{"compound": "splitting of adsorbed CH3NH into adsorbed CH3N and one hydrogen adatom on the nitrogen-terminated (10-11) plane of epsilon-phase TaN", "method": "optB88-vdW//rev-vdW-DF2", "remark": "the same calculation in rev-vdW-DF2 missed its lab check", "Ea from the adsorbed reactant [eV]": 0.87}